First-principles data

Formula	System	Functional	Remark	Result
amorphous SiO2 with 4.1 OH per nm²	band of the O-H stretch of weakly hydrogen-bonded OH bonded to Si (2 modes per cell) at the reacting site before the step O-H* + O-HfBr3* → (O)2HfBr2* + HBr (earlier: HfBr4 binds at O-H and loses Br as HBr), 1.5 nm² cell	GGA-PBEsol	not checked against measurements; one small patch, and a learned potential made the glass	absolute IR intensity A per cell (E-field perpendicular to the surface) 350 km/mol
H interstitial in amorphous In-Ge-O (In:Ge = 5:1)	avg. over sites	HSE06 + transition-state theory with r²SCAN prefactors	a learned potential made the glass; not checked against measurements; in r2SCAN it would probably ionise first at some sites	log10 of the hop rate (s⁻¹) for the lowest-barrier H jump between metal atoms, charge state -1, 100 °C 3.0; log10 of the hop rate (s⁻¹) for the lowest-barrier H jump between metal atoms, charge state -1, 250 °C 5.9; log10 of the hop rate (s⁻¹) for the lowest-barrier H jump between metal atoms, charge state -1, 400 °C 7.5
a-InGaZnO₄ (cooling rate 3 K/ps)	O atom (bonded to 1 In, 1 Ga and 1 Zn at 1.82 to 2.20 Å), pristine structure from quench run 6	HSE06 on r²SCAN geometries	such values missed their lab check; a learned potential made the glass	oxygen-17 quadrupolar coupling C_Q -2.77 MHz
SiGe (F-43m) with Mn replacing 3.12% of the Ge atoms (7.3×10²⁰ cm⁻³)	long-range-ordered alloy, regularly spaced neutral dopants, constrained to the pristine r2SCAN cell, no SO coupling	TASK on r²SCAN geometries	not checked against measurements; its carriers are neither clearly free nor bound	doping-induced shift of the lowest level of the split conduction band edge (minority spin) -0.050 eV; share of the minority-spin CBM spectral weight carried by the lowest split level 80 %; energy shift on doping of the second-lowest component of the split conduction band minimum in the minority-spin channel 0.589 eV; minority-spin spectral weight of the second-lowest level of the split conduction band edge 8 %